r²SCAN run on NiAl in Pm-3m, Ar trapped at a vacancy of Ni, Ar next to 8 Al and 6 Ni finished: shortest Ar-Al interatomic distance = 2.65 angstrom, shortest Ar-Ni interatomic distance = 2.96 angstrom, Ar–vacancy distance (vacancy on the nearest ideal Ni site) = 0.00 angstrom